Relaxed structures from a DFT study of interstitial Li at the intrinsic stacking fault on (111) in AlP (F-43m)

They can include metastable forms, forms that only their symmetry keeps from distorting, and reference structures, such as a clean host or a free molecule. Many lattices were held, and may come from another functional. Learned potentials proposed many of the starting structures, and made any amorphous part.

A periodic cell with the fault and a point defect at one site (96 Al, 1 Li and 96 P atoms, charge +1), relaxed in r2SCAN:
193
Lattice="11.6084 -6.7021 0 0 13.4042 0 0 0 25.2968" pbc="T T T"
P 9.669 -3.35 2.36
P 3.868 0 2.36
P 7.736 0 2.356
P 11.605 0.001 2.36
P 9.67 3.35 2.36
P 1.933 3.353 2.36
P 5.8 3.351 2.36
P 3.866 6.702 2.356
P 7.734 6.702 2.36
P 11.605 6.702 2.361
P 1.932 10.052 2.36
P 5.802 10.053 2.36
Al 11.605 -4.466 3.141
Al 5.802 -1.117 3.143
Al 9.67 -1.116 3.143
Al 3.867 2.235 3.141
Al 7.735 2.233 3.143
Al 11.605 2.233 3.142
Al 1.932 5.586 3.143
Al 5.8 5.585 3.142
Al 9.669 5.584 3.141
Al 3.867 8.935 3.143
Al 7.735 8.937 3.142
Al 1.933 12.287 3.141
P 7.731 -4.465 5.511
P 11.606 -4.467 5.513
P 1.934 -1.118 5.513
P 5.802 -1.116 5.514
P 9.671 -1.117 5.515
P 3.873 2.237 5.511
P 7.738 2.233 5.514
P 11.606 2.227 5.511
P 1.934 5.585 5.514
P 5.802 5.586 5.514
P 9.671 5.585 5.513
P 3.867 8.936 5.514
Al 9.665 -5.581 6.281
Al 3.869 -2.235 6.295
Al 7.736 -2.233 6.297
Al 11.607 -2.232 6.294
Al 1.94 1.121 6.281
Al 5.804 1.117 6.297
Al 9.671 1.116 6.297
Al 3.869 4.47 6.297
Al 7.736 4.467 6.295
Al 11.606 4.46 6.281
Al 1.934 7.818 6.297
Al 5.801 7.819 6.297
P 9.658 -5.576 8.654
P 3.872 -2.236 8.669
P 7.736 -2.232 8.67
P 1.95 1.126 8.654
P 5.807 1.118 8.67
P 9.673 1.114 8.671
P 0 4.472 8.669
P 3.872 4.47 8.67
P 7.736 4.466 8.669
P 1.935 7.816 8.67
P 5.801 7.821 8.67
P 0 11.152 8.654
Al 0 0 9.337
Al 5.806 -3.352 9.463
Al 9.673 -3.343 9.452
Al 3.877 -0.003 9.452
Al 7.739 0 9.464
Al 9.667 3.346 9.452
Al 1.936 3.36 9.451
Al 5.803 3.35 9.463
Al 0 6.704 9.463
Al 3.87 6.702 9.464
Al 7.732 6.699 9.452
Al 1.941 10.048 9.452
P 0.002 0.001 11.713
P 5.806 -3.351 11.843
P 9.672 -3.332 11.837
P 3.89 -0.006 11.836
P 7.741 -0.001 11.845
P 9.659 3.338 11.837
P 1.939 3.372 11.836
P 5.805 3.35 11.842
P 0.002 6.704 11.843
P 3.871 6.702 11.845
P 7.721 6.696 11.837
P 1.951 10.041 11.837
Al 9.63 -5.559 12.574
Al 3.877 -2.238 12.641
Al 7.731 -2.229 12.643
Al 1.983 1.145 12.572
Al 5.816 1.122 12.643
Al 9.674 1.106 12.644
Al 0.001 4.477 12.64
Al 3.88 4.474 12.643
Al 7.733 4.465 12.64
Al 1.937 7.808 12.643
Al 5.796 7.825 12.643
Al 0.001 11.118 12.573
Li 0.011 -0.002 13.9
P 9.724 -5.613 15.033
P 3.877 -2.238 15.014
P 7.747 -2.24 15.019
P 1.888 1.09 15.034
P 5.797 1.114 15.019
P 9.677 1.127 15.019
P 0.001 4.477 15.013
P 3.864 4.462 15.019
P 7.733 4.464 15.013
P 1.935 7.829 15.019
P 5.814 7.817 15.019
P 0.001 11.228 15.034
Al 5.812 -3.354 15.814
Al 9.688 -3.348 15.806
Al 3.867 -0.012 15.807
Al 7.741 0 15.811
Al 5.798 3.347 15.814
Al 1.923 3.355 15.807
Al 9.666 3.362 15.807
Al 0.002 6.711 15.814
Al 3.871 6.702 15.811
Al 7.744 6.69 15.806
Al 1.944 10.063 15.807
Al 0 0.002 16.159
P 5.805 -3.351 18.179
P 9.673 -3.354 18.176
P 3.867 0.001 18.176
P 7.739 0 18.176
P 1.934 3.349 18.176
P 5.803 3.351 18.178
P 9.675 3.353 18.176
P 0 6.703 18.178
P 3.869 6.703 18.176
P 7.741 6.704 18.175
P 1.932 10.055 18.176
P -0.001 0 18.421
Al 7.737 -4.467 18.976
Al 1.984 -1.145 19.034
Al 5.806 -1.117 18.971
Al 9.673 -1.114 18.97
Al 3.87 2.235 18.976
Al 7.736 2.233 18.971
Al 0 2.292 19.034
Al 1.935 5.588 18.971
Al 5.801 5.585 18.97
Al 9.623 5.557 19.033
Al -0.001 8.935 18.976
Al 3.871 8.935 18.971
P 7.737 -4.468 21.34
P 5.803 -1.118 21.337
P 9.672 -1.116 21.337
P 3.867 2.234 21.34
P 7.736 2.234 21.337
P 11.606 2.234 21.34
P 1.932 5.586 21.337
P 5.802 5.585 21.337
P 3.868 8.937 21.337
P 11.606 -4.452 21.384
P 1.946 -1.125 21.384
P 9.658 5.577 21.384
Al 7.738 -2.233 22.129
Al 1.939 1.121 22.147
Al 5.803 1.116 22.129
Al 9.67 1.117 22.129
Al 3.866 4.47 22.128
Al 11.606 4.461 22.147
Al 1.934 7.82 22.129
Al 5.801 7.818 22.129
Al 9.665 7.823 22.147
Al 3.882 -2.242 22.151
Al 11.606 -2.217 22.151
Al 7.721 4.459 22.151
P 7.736 -2.234 24.496
P 11.605 -2.227 24.512
P 1.933 1.118 24.509
P 5.801 1.117 24.496
P 9.67 1.117 24.496
P 3.866 4.468 24.495
P 7.73 4.465 24.511
P 11.605 4.466 24.509
P 1.932 7.82 24.496
P 5.801 7.819 24.496
P 9.669 7.82 24.509
P 3.873 11.167 24.512
Al 9.669 -3.348 25.289
Al 3.87 0 25.289
Al 7.736 0 25.284
Al 11.605 0.006 25.29
Al 5.796 3.348 25.29
Al 9.668 3.349 25.289
Al 1.933 3.354 25.289
Al 3.866 6.702 25.283
Al 7.732 6.701 25.289
Al 11.605 6.702 25.29
Al 1.934 10.051 25.289
Al 5.806 10.05 25.29

A periodic cell with the fault and a point defect at one site (96 Al, 1 Li and 96 P atoms, charge +1), relaxed in r2SCAN:
193
Lattice="11.6084 -6.7021 0 0 13.4042 0 0 0 25.2968" pbc="T T T"
Al 9.665 -3.35 -0.001
Al 3.869 -0.058 0.037
Al 7.767 -0.017 0.007
Al 11.603 0.006 -0.001
Al 1.884 3.38 0.037
Al 5.854 3.38 0.036
Al 9.682 3.351 -0.001
Al 3.869 6.735 0.007
Al 7.744 6.708 -0.001
Al 11.579 6.684 0.008
Al 1.932 10.045 -0.001
Al 5.807 10.045 -0.001
P 9.67 -3.349 2.362
P 0.003 0.002 2.366
P 3.869 -0.003 2.383
P 7.735 0.002 2.365
P 11.605 0.002 2.363
P 1.931 3.353 2.384
P 5.807 3.353 2.383
P 9.676 3.353 2.362
P 3.869 6.699 2.366
P 7.741 6.704 2.362
P 1.934 10.05 2.362
P 5.803 10.051 2.363
Al 7.738 -4.468 3.159
Al 11.597 -4.468 3.165
Al 5.809 -1.125 3.165
Al 9.673 -1.117 3.158
Al 3.869 2.234 3.165
Al 7.749 2.235 3.165
Al 1.929 5.594 3.165
Al 5.809 5.594 3.165
Al 9.673 5.585 3.159
Al -0.001 8.936 3.16
Al 3.869 8.937 3.159
Al 1.93 12.279 3.165
P 7.738 -4.467 5.523
P 11.606 -4.468 5.526
P 5.804 -1.117 5.526
P 9.672 -1.116 5.522
P 3.869 2.234 5.526
P 7.739 2.235 5.526
P 11.607 2.235 5.523
P 1.933 5.587 5.526
P 5.804 5.587 5.526
P 9.674 5.586 5.522
P 3.868 8.935 5.522
P 1.933 12.287 5.526
Al 9.671 -5.585 6.315
Al 7.739 -2.235 6.315
Al 11.606 -2.232 6.314
Al 1.933 1.117 6.315
Al 5.805 1.117 6.315
Al 9.674 1.117 6.315
Al 3.869 4.47 6.315
Al 7.74 4.47 6.314
Al 11.606 4.468 6.315
Al 1.933 7.821 6.315
Al 5.804 7.822 6.315
Al 3.869 11.169 6.314
P 9.673 -5.584 8.68
P 3.868 -2.234 8.679
P 7.738 -2.234 8.68
P 1.934 1.118 8.68
P 5.803 1.118 8.68
P 9.673 1.118 8.68
P -0.001 4.469 8.679
P 3.869 4.469 8.68
P 7.738 4.469 8.679
P 11.607 4.469 8.68
P 1.934 7.82 8.68
P 5.803 7.82 8.68
Al 5.803 -3.35 9.474
Al 9.673 -3.35 9.473
Al -0.001 0.001 9.474
Al 3.869 0 9.473
Al 7.738 0.001 9.473
Al 1.934 3.352 9.473
Al 5.804 3.352 9.474
Al 9.672 3.352 9.473
Al -0.001 6.703 9.474
Al 3.869 6.703 9.473
Al 7.738 6.703 9.473
Al 1.934 10.054 9.473
P 5.803 -3.35 11.849
P 9.673 -3.35 11.848
P 0 0.001 11.849
P 3.868 0.001 11.848
P 7.737 0.001 11.848
P 11.607 0 11.848
P 1.934 3.352 11.848
P 5.803 3.352 11.849
P 9.672 3.352 11.848
P 3.869 6.702 11.848
P 7.738 6.702 11.848
P 1.934 10.054 11.848
Al 9.673 -5.584 12.636
Al 3.868 -2.233 12.638
Al 7.738 -2.233 12.636
Al 1.934 1.118 12.638
Al 5.803 1.118 12.638
Al 9.672 1.118 12.636
Al -0.001 4.468 12.638
Al 3.868 4.469 12.638
Al 7.738 4.469 12.638
Al 1.934 7.819 12.636
Al 5.803 7.819 12.636
Al -0.001 11.171 12.636
P 9.673 -5.585 15.014
P 3.869 -2.234 15.017
P 7.738 -2.234 15.014
P 1.934 1.117 15.017
P 5.804 1.117 15.017
P 9.673 1.117 15.014
P -0.001 4.468 15.017
P 3.869 4.468 15.017
P 7.738 4.468 15.017
P 1.934 7.819 15.014
P 5.804 7.819 15.014
P 0 11.171 15.015
Al 11.607 -6.702 15.796
Al 5.804 -3.352 15.796
Al 9.672 -3.351 15.795
Al 3.869 0 15.795
Al 7.739 -0.001 15.795
Al 11.607 0.001 15.796
Al 1.934 3.351 15.795
Al 5.804 3.351 15.796
Al 9.674 3.351 15.795
Al 3.869 6.704 15.795
Al 7.739 6.703 15.795
Al 1.934 10.052 15.795
P 9.671 -3.35 18.168
P 3.869 -0.005 18.174
P 7.74 -0.001 18.169
P 11.606 0.001 18.169
P 1.931 3.352 18.174
P 5.808 3.353 18.175
P 9.676 3.352 18.168
P 3.869 6.704 18.17
P 7.741 6.703 18.169
P 11.607 6.701 18.17
P 1.935 10.05 18.168
P 5.804 10.05 18.169
Al 11.602 -4.47 18.947
Al 5.809 -1.122 18.947
Al 3.869 2.233 18.923
Al 7.746 2.232 18.947
Al 1.933 5.591 18.947
Al 5.806 5.591 18.947
Al 1.93 12.282 18.947
Al 7.739 -4.469 18.954
Al 9.674 -1.118 18.954
Al 9.672 5.584 18.954
Al 0 8.936 18.954
Al 3.869 8.937 18.954
P 7.739 -4.469 21.33
P 11.591 -4.462 21.324
P 5.807 -1.135 21.324
P 9.674 -1.118 21.329
P 3.869 2.233 21.324
P 7.756 2.239 21.324
P 1.921 5.596 21.324
P 5.818 5.596 21.324
P 9.674 5.584 21.33
P 0 8.937 21.329
P 3.87 8.935 21.33
P 1.932 12.269 21.324
Al 7.747 -2.24 22.12
Al 11.604 -2.232 22.12
Al 1.883 1.087 22.084
Al 5.855 1.088 22.084
Al 9.683 1.112 22.12
Al 3.869 4.526 22.084
Al 7.744 4.47 22.12
Al 11.601 4.462 22.12
Al 1.933 7.828 22.12
Al 5.805 7.828 22.121
Al 9.665 7.814 22.12
Al 3.87 11.164 22.121
Li 3.868 2.229 23.706
P 9.675 -5.58 24.492
P 7.733 -2.237 24.492
P 11.592 -2.225 24.492
P 1.924 1.111 24.502
P 5.812 1.112 24.501
P 9.672 1.122 24.492
P 3.869 4.478 24.501
P 7.756 4.477 24.491
P 1.93 7.814 24.492
P 5.808 7.814 24.492
P 0.005 11.168 24.492
P 3.87 11.15 24.492

A periodic cell with the fault and a point defect at one site (96 Al, 1 Li and 96 P atoms, charge +1), relaxed in r2SCAN:
193
Lattice="11.6084 -6.7021 0 0 13.4042 0 0 0 25.2968" pbc="T T T"
Al -0.001 6.703 -0.002
Al 3.868 0.001 0.15
P 9.672 -3.351 2.359
P 0.001 0.002 2.355
P 7.736 0.002 2.355
P 1.933 3.348 2.355
P 5.805 3.348 2.355
P 9.674 3.351 2.36
P -0.001 6.702 2.36
P 3.869 6.701 2.359
P 7.738 6.702 2.36
P 1.938 10.053 2.355
P 5.8 10.053 2.355
P 3.869 0 2.458
Al 7.738 -4.469 3.151
Al 11.606 -4.467 3.155
Al 5.828 -1.131 3.179
Al 9.673 -1.117 3.151
Al 7.74 2.235 3.155
Al 3.869 2.263 3.179
Al 1.934 5.585 3.151
Al 5.804 5.585 3.151
Al 9.673 5.585 3.151
Al 0 8.936 3.151
Al 3.869 8.933 3.155
Al 1.909 12.272 3.179
P 7.738 -4.468 5.517
P 11.607 -4.468 5.519
P 5.809 -1.121 5.536
P 9.672 -1.117 5.517
P 3.869 2.24 5.536
P 7.739 2.234 5.519
P 1.934 5.584 5.517
P 5.804 5.584 5.517
P 9.674 5.585 5.517
P 0.001 8.936 5.517
P 3.869 8.934 5.519
P 1.929 12.284 5.536
Al 7.745 -2.238 6.318
Al 1.931 1.119 6.315
Al 5.807 1.118 6.315
Al 9.675 1.116 6.309
Al -0.001 4.469 6.309
Al 3.869 4.475 6.318
Al 7.739 4.468 6.309
Al 11.602 4.464 6.318
Al 1.934 7.818 6.309
Al 5.805 7.818 6.309
Al 9.673 7.818 6.309
Al 3.869 11.165 6.315
P 7.741 -2.236 8.682
P 1.934 1.116 8.68
P 5.805 1.117 8.68
P 9.674 1.116 8.676
P -0.001 4.468 8.676
P 3.869 4.47 8.682
P 7.739 4.467 8.676
P 11.606 4.466 8.682
P 1.934 7.818 8.676
P 5.804 7.818 8.676
P 9.673 7.818 8.676
P 3.869 11.168 8.68
Al 9.676 -3.353 9.473
Al 3.869 -0.001 9.471
Al 7.74 -0.001 9.471
Al 9.671 3.349 9.473
Al 1.933 3.351 9.471
Al 5.805 3.351 9.472
Al 0 6.701 9.472
Al 3.869 6.704 9.473
Al 7.739 6.701 9.471
Al 11.607 6.701 9.472
Al 1.934 10.051 9.471
Al 5.805 10.051 9.472
P 9.674 -3.353 11.849
P -0.001 -0.001 11.847
P 3.869 -0.001 11.847
P 7.739 0 11.847
P 9.672 3.349 11.849
P 1.934 3.35 11.847
P 5.804 3.35 11.847
P -0.001 6.701 11.849
P 3.869 6.703 11.849
P 7.738 6.701 11.848
P 1.934 10.052 11.847
P 5.804 10.052 11.847
Al 7.738 -2.235 12.634
Al 1.934 1.116 12.635
Al 5.804 1.116 12.635
Al 9.673 1.115 12.638
Al 0 4.467 12.638
Al 3.869 4.467 12.633
Al 7.738 4.468 12.638
Al 1.934 7.819 12.638
Al 5.804 7.819 12.638
Al 9.673 7.817 12.638
Al 0 11.169 12.633
Al 3.869 11.169 12.635
P 3.869 -2.235 15.015
P 7.736 -2.233 15.012
P 1.934 1.116 15.015
P 5.804 1.117 15.015
P 9.672 1.115 15.018
P 0.001 4.467 15.018
P 3.869 4.465 15.012
P 7.737 4.467 15.018
P 1.933 7.82 15.018
P 5.804 7.82 15.018
P 9.674 7.817 15.018
P 0.002 11.171 15.012
Al 5.803 -3.349 15.798
Al 9.67 -3.35 15.789
Al 0.001 -0.002 15.797
Al 3.869 -0.001 15.791
Al 7.736 -0.002 15.797
Al 1.936 3.349 15.797
Al 5.802 3.349 15.797
Al 9.676 3.352 15.789
Al -0.001 6.701 15.798
Al 3.869 6.698 15.789
Al 7.738 6.701 15.797
Al 1.934 10.055 15.797
P 5.803 -3.347 18.176
P 9.662 -3.346 18.162
P 0.003 -0.002 18.176
P 3.868 -0.001 18.168
P 7.734 -0.003 18.176
P 1.937 3.348 18.175
P 5.8 3.348 18.176
P 9.683 3.357 18.162
P -0.001 6.702 18.173
P 3.869 6.689 18.162
P 7.738 6.701 18.172
P 1.934 10.057 18.175
Al 11.597 -4.462 18.925
Al 7.749 2.239 18.925
Al 3.868 8.923 18.925
Al 1.941 -1.113 18.959
Al 5.796 -1.113 18.959
Al 9.672 -1.115 18.955
Al 3.869 2.225 18.958
Al 1.932 5.583 18.954
Al 5.806 5.583 18.955
Al 9.673 5.587 18.955
Al 0.002 8.935 18.955
Al 7.736 8.934 18.955
P 11.53 -4.423 21.3
P 9.657 -1.106 21.33
P 7.816 2.279 21.3
P 1.932 5.566 21.329
P 5.805 5.566 21.33
P 9.688 5.596 21.33
P 3.868 8.846 21.3
P 0.016 8.944 21.33
P 7.72 8.944 21.33
P 1.959 -1.102 21.353
P 5.777 -1.102 21.354
P 3.868 2.205 21.352
Al 7.731 -2.23 22.134
Al 11.591 -2.207 22.131
Al 9.704 1.117 22.132
Al 1.806 1.191 22.075
Al 5.93 1.191 22.074
Al 3.869 4.461 22.133
Al 7.755 4.495 22.131
Al 1.918 7.791 22.131
Al 5.819 7.791 22.131
Al 9.64 7.82 22.131
Al 3.867 11.023 22.075
Al 0.006 11.174 22.134
Li 3.871 -0.002 22.917
P 9.676 -5.585 24.496
P 3.868 -2.207 24.477
P 7.74 -2.236 24.496
P 1.956 1.105 24.478
P 5.78 1.104 24.477
P 9.669 1.116 24.497
P 0.001 4.466 24.496
P 3.869 4.471 24.496
P 7.736 4.465 24.496
P 11.605 4.467 24.496
P 1.936 7.822 24.496
P 5.802 7.823 24.497
Al 9.676 -3.353 25.293
Al 5.808 -3.346 25.286
Al 7.736 -0.007 25.286
Al 9.67 3.349 25.293
Al 1.94 3.354 25.286
Al 5.798 3.353 25.287
Al 3.869 6.705 25.293
Al 7.738 6.702 25.294
Al 1.929 10.058 25.286
Al 0 13.398 25.287

A periodic cell with the fault and a point defect at one site (96 Al, 1 Li and 96 P atoms, charge +1), relaxed in r2SCAN:
193
Lattice="11.6084 -6.7021 0 0 13.4042 0 0 0 25.2968" pbc="T T T"
Al 3.869 0.001 -0.002
Al 0.005 6.692 -0.001
Al 7.752 6.704 -0.002
Li 0.016 2.24 0.784
P 9.704 -3.368 2.343
P 0.007 0.024 2.343
P 1.919 3.335 2.342
P 5.814 -3.355 2.362
P 3.879 -0.005 2.361
P 7.748 -0.006 2.362
P 5.807 3.347 2.362
P 9.682 3.351 2.361
P 0.006 6.702 2.362
P 3.873 6.696 2.362
P 7.742 6.697 2.361
P 1.94 10.054 2.361
Al 1.946 -1.115 3.151
Al 5.814 -1.122 3.159
Al 9.686 -1.118 3.152
Al 3.875 2.223 3.151
Al 7.745 2.231 3.16
Al 1.934 5.584 3.151
Al 5.807 5.58 3.159
Al 9.675 5.586 3.151
Al 0.006 8.936 3.159
Al 3.875 8.933 3.16
Al 7.747 8.926 3.151
Al 0.006 2.231 3.313
P 7.746 -4.469 5.517
P 5.809 -1.119 5.522
P 9.677 -1.123 5.517
P 3.873 2.234 5.517
P 7.744 2.232 5.522
P 1.941 5.579 5.517
P 5.81 5.583 5.522
P 9.682 5.583 5.517
P 0.005 8.933 5.522
P 3.874 8.933 5.523
P 1.937 12.285 5.517
P 0.006 2.231 5.621
Al 3.874 -2.237 6.314
Al 7.742 -2.236 6.317
Al 1.965 1.1 6.341
Al 5.81 1.115 6.314
Al 9.678 1.114 6.313
Al 0.005 4.494 6.341
Al 3.876 4.466 6.317
Al 7.744 4.465 6.314
Al 1.94 7.816 6.314
Al 5.809 7.817 6.314
Al 9.654 7.802 6.341
Al 0.005 11.165 6.317
P 3.873 -2.236 8.679
P 7.742 -2.236 8.681
P 1.944 1.112 8.698
P 5.808 1.115 8.679
P 9.678 1.114 8.679
P 0.004 4.472 8.698
P 3.874 4.466 8.681
P 7.743 4.466 8.679
P 1.938 7.816 8.679
P 5.809 7.817 8.679
P 9.672 7.814 8.698
P 0.004 11.167 8.681
Al 5.807 -3.354 9.477
Al 9.674 -3.351 9.483
Al 3.879 -0.006 9.486
Al 7.743 -0.001 9.477
Al 5.809 3.348 9.478
Al 9.677 3.348 9.477
Al 1.942 3.351 9.483
Al 0.004 6.707 9.486
Al 3.874 6.701 9.477
Al 7.737 6.696 9.486
Al 1.939 10.05 9.477
Al 0.004 13.398 9.483
P 5.808 -3.354 11.851
P 9.677 -3.353 11.855
P 0.003 -0.003 11.855
P 3.875 -0.004 11.857
P 7.743 -0.003 11.851
P 1.939 3.349 11.855
P 5.807 3.348 11.852
P 9.677 3.349 11.851
P 0.004 6.703 11.857
P 3.872 6.7 11.851
P 7.74 6.698 11.857
P 1.938 10.051 11.851
Al 7.741 -2.236 12.645
Al 1.939 1.114 12.645
Al 5.81 1.114 12.646
Al 9.676 1.116 12.646
Al 0.004 4.467 12.645
Al 3.874 4.466 12.645
Al 7.742 4.463 12.646
Al 1.939 7.818 12.646
Al 5.806 7.817 12.646
Al 9.676 7.816 12.645
Al 0.003 11.166 12.645
Al 3.873 11.166 12.646
P 9.678 -5.587 15.02
P 3.873 -2.238 15.022
P 7.741 -2.236 15.022
P 1.938 1.115 15.02
P 5.809 1.114 15.022
P 9.677 1.116 15.022
P 0.004 4.465 15.021
P 3.874 4.466 15.022
P 7.742 4.465 15.022
P 1.939 7.818 15.022
P 5.806 7.817 15.022
P 0.003 11.167 15.021
Al 5.808 -3.354 15.806
Al 9.677 -3.353 15.803
Al 0.003 -0.003 15.803
Al 3.872 -0.002 15.801
Al 7.744 -0.003 15.806
Al 1.939 3.349 15.803
Al 5.807 3.348 15.806
Al 9.677 3.349 15.806
Al 0.003 6.699 15.801
Al 3.872 6.699 15.806
Al 7.743 6.7 15.801
Al 1.938 10.052 15.806
P 5.809 -3.355 18.179
P 9.677 -3.354 18.175
P 0.004 -0.003 18.176
P 3.871 -0.001 18.172
P 7.744 -0.003 18.179
P 1.938 3.348 18.175
P 5.807 3.348 18.179
P 9.677 3.35 18.178
P 0.003 6.697 18.173
P 3.872 6.698 18.179
P 7.745 6.701 18.172
P 1.939 10.051 18.179
Al 7.745 -4.472 18.959
Al 1.939 -1.117 18.958
Al 5.805 -1.118 18.952
Al 9.68 -1.121 18.959
Al 0.004 2.231 18.953
Al 3.871 2.23 18.959
Al 7.743 2.231 18.959
Al 1.936 5.581 18.959
Al 5.811 5.584 18.953
Al 9.677 5.585 18.959
Al 0.004 8.93 18.953
Al 3.873 8.933 18.96
P 7.747 -4.472 21.338
P 1.939 -1.116 21.337
P 5.798 -1.114 21.325
P 9.682 -1.122 21.338
P 0.005 2.231 21.331
P 3.87 2.229 21.337
P 7.744 2.232 21.334
P 1.935 5.579 21.338
P 5.82 5.588 21.325
P 9.679 5.587 21.338
P 0.005 8.921 21.325
P 3.874 8.933 21.335
Al 9.685 -5.583 22.121
Al 7.733 -2.23 22.087
Al 1.932 1.118 22.12
Al 5.809 1.118 22.117
Al 9.676 1.113 22.117
Al 0.004 4.456 22.121
Al 3.885 4.472 22.086
Al 7.747 4.464 22.117
Al 1.941 7.814 22.118
Al 5.809 7.819 22.117
Al 0.005 11.155 22.087
Al 3.872 11.166 22.117
P 9.705 -5.573 24.514
P 3.859 -2.229 24.492
P 7.669 -2.192 24.463
P 1.917 1.13 24.514
P 5.795 1.126 24.492
P 9.678 1.096 24.492
P 0.007 4.436 24.515
P 3.955 4.512 24.461
P 7.763 4.474 24.491
P 1.941 7.798 24.493
P 5.825 7.828 24.492
P 0.007 11.081 24.463
Al 9.553 -3.281 25.237
Al 2.071 3.424 25.234
Al 0.006 13.258 25.238
Al 7.728 0.025 25.294
Al 5.843 3.349 25.294
Al 9.665 3.321 25.293
Al 3.892 6.728 25.294
Al 1.956 10.023 25.293
Al 5.78 10.051 25.294

A periodic cell with the fault and a point defect at one site (96 Al, 1 Li and 96 P atoms, charge +1), relaxed in r2SCAN:
193
Lattice="11.6084 -6.7021 0 0 13.4042 0 0 0 25.2968" pbc="T T T"
Li 1.943 1.113 1.567
P 9.656 -3.341 2.354
P 3.88 -0.008 2.364
P 7.737 0.006 2.354
P 11.604 -0.005 2.354
P 9.679 3.349 2.353
P 1.934 3.36 2.363
P 5.82 3.361 2.355
P 3.873 6.697 2.354
P 7.74 6.708 2.353
P 11.6 6.697 2.363
P 1.934 10.032 2.353
P 5.798 10.051 2.354
Al 11.558 -4.44 3.195
Al 5.834 -1.135 3.167
Al 9.668 -1.111 3.158
Al 7.747 2.235 3.158
Al 11.604 2.226 3.158
Al 3.92 2.262 3.195
Al 1.935 5.617 3.166
Al 5.809 5.592 3.158
Al 9.645 5.568 3.165
Al 3.872 8.928 3.158
Al 7.73 8.937 3.158
Al 1.935 12.228 3.196
P 7.735 -4.467 5.522
P 11.604 -4.467 5.541
P 5.801 -1.116 5.525
P 9.67 -1.116 5.522
P 3.872 2.236 5.542
P 7.741 2.235 5.522
P 11.607 2.23 5.521
P 1.934 5.581 5.524
P 5.806 5.587 5.522
P 9.675 5.586 5.524
P 3.868 8.933 5.522
P 1.934 12.283 5.542
Al 7.738 -2.235 6.318
Al 11.603 -2.226 6.323
Al 1.933 1.117 6.324
Al 5.813 1.117 6.324
Al 9.673 1.117 6.319
Al 3.874 4.476 6.324
Al 7.738 4.468 6.317
Al 11.602 4.459 6.323
Al 1.934 7.819 6.318
Al 5.803 7.819 6.319
Al 9.663 7.819 6.323
Al 3.873 11.162 6.324
P 3.87 -2.235 8.685
P 7.737 -2.234 8.681
P 11.607 -2.233 8.684
P 1.934 1.117 8.684
P 5.805 1.117 8.685
P 9.673 1.117 8.682
P 3.869 4.47 8.684
P 7.739 4.469 8.681
P 11.607 4.467 8.684
P 1.934 7.818 8.681
P 5.803 7.819 8.682
P 9.672 7.819 8.684
Al 5.805 -3.352 9.481
Al 9.672 -3.35 9.479
Al 3.87 0 9.48
Al 7.74 -0.001 9.481
Al 1.934 3.353 9.48
Al 5.805 3.352 9.479
Al 9.672 3.35 9.48
Al -0.001 6.704 9.481
Al 3.869 6.704 9.481
Al 7.737 6.702 9.48
Al 11.607 6.702 9.48
Al 1.934 10.052 9.479
P 5.804 -3.35 11.852
P 9.673 -3.35 11.851
P 0 0.001 11.851
P 3.869 0.001 11.851
P 7.739 0 11.852
P 1.934 3.352 11.851
P 5.804 3.352 11.851
P 9.673 3.352 11.852
P 0 6.703 11.852
P 3.869 6.703 11.852
P 7.738 6.702 11.852
P 1.934 10.054 11.851
Al 9.673 -5.585 12.644
Al 3.869 -2.233 12.644
Al 7.739 -2.234 12.645
Al 1.934 1.118 12.644
Al 5.804 1.118 12.644
Al 9.673 1.118 12.644
Al -0.001 4.469 12.644
Al 3.869 4.469 12.644
Al 7.738 4.469 12.645
Al 1.934 7.82 12.645
Al 5.804 7.82 12.644
Al -0.001 11.171 12.643
P 9.674 -5.584 15.019
P 3.869 -2.233 15.019
P 7.739 -2.234 15.02
P 1.934 1.118 15.02
P 5.804 1.118 15.019
P 9.674 1.118 15.019
P 0 4.469 15.019
P 3.869 4.469 15.019
P 7.738 4.469 15.019
P 1.934 7.821 15.02
P 5.804 7.82 15.019
P 0 11.171 15.019
Al 5.804 -3.35 15.802
Al 9.674 -3.351 15.802
Al 0 0.001 15.803
Al 3.869 0.001 15.802
Al 7.739 0.001 15.801
Al 1.934 3.352 15.802
Al 5.803 3.351 15.803
Al 9.673 3.352 15.801
Al 0 6.703 15.802
Al 3.869 6.703 15.801
Al 7.739 6.703 15.801
Al 1.934 10.055 15.802
P 9.674 -3.35 18.174
P 5.804 -3.35 18.173
P -0.001 0.001 18.175
P 3.869 0.001 18.175
P 7.739 0.001 18.172
P 1.935 3.352 18.175
P 5.804 3.352 18.175
P 9.674 3.352 18.172
P 0 6.703 18.173
P 3.869 6.703 18.172
P 7.739 6.703 18.172
P 1.934 10.055 18.174
Al 7.738 -4.467 18.955
Al 1.935 -1.116 18.955
Al 5.805 -1.116 18.955
Al 9.673 -1.116 18.954
Al 0 2.235 18.955
Al 3.869 2.235 18.955
Al 7.74 2.235 18.955
Al 1.935 5.587 18.955
Al 5.804 5.587 18.955
Al 9.672 5.585 18.955
Al -0.001 8.937 18.954
Al 3.869 8.937 18.954
P 7.736 -4.466 21.329
P 11.604 -4.466 21.334
P 5.805 -1.117 21.33
P 9.671 -1.115 21.329
P 3.872 2.237 21.334
P 7.74 2.235 21.329
P 1.934 5.588 21.33
P 5.805 5.587 21.329
P 9.67 5.584 21.33
P -0.001 8.934 21.328
P 3.868 8.935 21.328
P 1.933 12.284 21.334
Al 7.739 -2.234 22.114
Al 11.606 -2.227 22.107
Al 1.934 1.118 22.082
Al 5.81 1.116 22.107
Al 9.673 1.117 22.114
Al 3.87 4.475 22.107
Al 7.736 4.468 22.114
Al 11.602 4.464 22.107
Al 1.934 7.821 22.113
Al 5.803 7.82 22.114
Al 9.666 7.818 22.107
Al 3.873 11.166 22.107
P 7.737 -2.234 24.489
P 11.593 -2.224 24.484
P 1.933 1.116 24.483
P 5.82 1.124 24.484
P 9.673 1.117 24.489
P 3.881 4.479 24.484
P 7.737 4.468 24.489
P 11.604 4.451 24.484
P 1.934 7.819 24.489
P 5.803 7.82 24.489
P 9.656 7.826 24.484
P 3.871 11.153 24.483
Al 3.92 -0.03 25.242
Al 1.933 3.408 25.243
Al 11.556 6.673 25.243
Al 9.667 -3.348 25.279
Al 7.747 -0.004 25.279
Al 11.607 0.009 25.28
Al 9.664 3.345 25.279
Al 5.807 3.354 25.281
Al 3.869 6.712 25.279
Al 7.728 6.698 25.279
Al 1.933 10.047 25.279
Al 5.81 10.048 25.28
